Q: What does r2SCAN+rVV10//rev-vdW-DF2 give for N2H4/Ru(0001) precovered with hfac at a density of 1.3 nm⁻² (1.59 nm² cell, hfac: hexafluoroacetylacetonate) (remark: the same calculation in rev-vdW-DF2 missed its lab check on clean surfaces; the clean surface's cell may differ in width)?
A: The change in E_ads with respect to the pristine surface (positive = less strongly bound) is -0.74 eV.